Calculated properties

formula, symmetry, system, method, remark, electron affinity [eV]
(110) chalcopyrite SnBeP2 surface, -, 9.5 Å film, DFT-PBE, -, 4.66
HfSSe, #10, "two-dimensional structure, 2 layers", DFT-PBEsol, -, 5.31
ordered W0.5Mo0.5O3, #31, "two-dimensional structure, 1 layer", rev-vdW-DF2, doubtful, 7.24
(10-10) LaNaTe2 surface, #166, 6.6 Å film, vdW-DF-C09, -, 2.89